Calculated properties

tetragonal CaLa₂Se₄ [No. 122], I(Se) center, 1 in 16; r2SCAN+D3(BJ); substitution energy E_sub 1.77 eV
rhombohedral Sc₃HfPd₄ [No. 166], W(Hf) center, 1 in 4; GGA-PBEsol (remark: doubtful); substitution energy E_sub 2.73 eV
monoclinic MgO₈Cl₂ [No. 14], F(O) center (site 4 of 4), 1 in 32; SevenNet-0 (machine-learned potential); substitution energy E_sub -1.00 eV
MgScPtCu [F-43m], Ga substituting for Pt, 1 in 8; HSE (remark: doubtful); substitution energy E_sub 1.27 eV
monoclinic Pb₄SnS₄Se [No. 5], Al(Sn) center, 1 in 5; optB88-vdW (remark: doubtful: the cells may differ in a second way, such as a distortion that only some of them made, so their differences needn't come from the stated change); substitution energy E_sub -0.55 eV
CaZn2Ga3 [P6/mmm], Au substituting for Zn, 1 in 12; HSE; substitution energy E_sub -0.71 eV
MnFe2Si [Fm-3m], Co substituting for Si, 1 in 8; SevenNet-l3i5 (machine-learned potential); substitution energy E_sub 1.71 eV
rhombohedral Zr₂PS₂ [No. 166], Cl(S) center, 1 in 14; SOGGA11 (remark: doubtful: it includes the strain energy of another functional's geometry); substitution energy E_sub -0.07 eV
trigonal BaLa₂Se₃ [No. 164], Te(Se) center (next to 3 Ba and 3 La), 1 in 12; SevenNet-0 (machine-learned potential); substitution energy E_sub 0.58 eV
Nb3S4 [P63/m], Fe substituting for Nb, 1 in 12; r²SCAN; substitution energy E_sub 1.87 eV
AlB2-type ScB2 [P6/mmm], Mn substituting for Sc, 1 in 8; r²SCAN (remark: doubtful); substitution energy E_sub 1.95 eV
tetragonal CdHg₂ZnTe₄ [No. 111], Ga(Zn) center, 1 in 4; GGA-PBEsol (remark: doubtful); substitution energy E_sub 0.45 eV
HfCrSi [Pnma], V substituting for Hf, 1 in 8; MS1 (remark: doubtful: it includes the strain energy of another functional's geometry); substitution energy E_sub 1.03 eV
hexagonal Ti₅CuSb₃ [No. 193], As(Sb) center, 1 in 12; r2SCAN+SOC (remark: doubtful: it includes the strain energy of another functional's geometry); substitution energy E_sub -0.67 eV
NaInTiF6 [P312], O substituting for F, 1 in 18; SevenNet-0 (machine-learned potential); substitution energy E_sub 1.25 eV
Ga4AlP2Sb3 [Cm], Se substituting for P (next to 1 Al and 3 Ga), 1 in 6; r²SCAN; substitution energy E_sub 0.11 eV
Ta3Sn [Pm-3n], Mo substituting for Sn, 1 in 8; MACE-MPA-0 (machine-learned potential); substitution energy E_sub 0.63 eV
orthorhombic TaRh [No. 51], W(Ta) center (site 1 of 2), 1 in 12; r²SCAN; substitution energy E_sub 0.69 eV
monoclinic La₆Ru₂Zn [No. 12], Ga(Zn) center, 1 in 4; GGA-PBEsol; substitution energy E_sub -0.59 eV
orthorhombic SnSi₂Ge₃ [No. 25], Al(Sn) center (site 2 of 2), 1 in 8; DFT-LDA; substitution energy E_sub 0.04 eV
In3Al3P5Sb [Pm], Ga substituting for In (next to 4 P), 1 in 6; r²SCAN; substitution energy E_sub -0.10 eV
tetragonal Ga₂Te₅ [No. 87], Hg(Ga) center, 1 in 16; SCAN+rVV10 (remark: doubtful: it includes the strain energy of another functional's geometry); substitution energy E_sub 1.21 eV
rutile SnO₂ [No. 136], As(Sn) center, 1 in 8; HSE (remark: doubtful: it includes the strain energy of another functional's geometry); substitution energy E_sub 3.18 eV
D024 TiPd3 [P63/mmc], Bi substituting for Ti (site 2 of 2), 1 in 12; GGA-PBEsol; substitution energy E_sub 2.04 eV